Simulation summary

We ran r²SCAN+rVV10 on an N atom (in N2; bonded to N) of reacted N2O (split into N2 (on Cu) and O (on Cu)) on clean Cu(100) surface (coverage = 0.99/nm2) (remark: other products may be lower) and found that its nitrogen–nitrogen bond length is 1.10 angstrom and its vertical offset Δz from the highest non-H atom of the pre-adsorption surface is 3.2 angstrom.